Simulation summary

Experimentally, BaV2O6 (C222) has a formation enthalpy of -2282 kJ/mol (298 K). At the N12 level, BaV2O6 (barium metavanadate) [No. 55] shows a formation energy of -2.5 eV/atom.